Calculated properties

a free-standing (001) film of 6 cation layers cut from tetragonal (P42/nmc) ZrO2, indexed on a 3.6 × 3.6 × 5.2 Å cell, with 2 NH3 taken up on each face per 26 Å² cell; HSE06 on r²SCAN+rVV10 geometries (remark: this method missed its lab check; it may have no barrier to the lower form; sensitive to the arrangement of H; only metastable; the k-mesh can miss a band edge); ionization energy from the bulk VBM averaged over both surfaces 5.16 eV
freestanding HfO2 membrane with (111) faces and 5 cation layers, derived from the polar oIII polymorph (Pca2_1), polar axis c, 1×2 cell, with 3 × (F⁻ added on the positive face and O replaced by F on the negative face) per 90 Å² cell; r²SCAN+rVV10 (remark: not checked against measurements; the k-mesh can miss a band edge); ionization energy at the positive polar face 7.07 eV; VBM depth below the vacuum level of the negative polar face 6.35 eV; EA of the positively polarized surface 2.80 eV; χ (P⁻ surface) 2.08 eV; theoretical band gap (counting any surface states) 4.3 eV
slab model of the monoclinic Hf0.5Zr0.5O2 (100) surface (P21/c, free-standing, 6 cation layers), Hf and Zr in alternate planes, 2×1 cell, bare; one-shot HSE06 on r²SCAN+rVV10 orbitals and geometries (remark: this method missed its lab check; the k-mesh can miss a band edge); ionization energy from the bulk VBM averaged over both surfaces 8.57 eV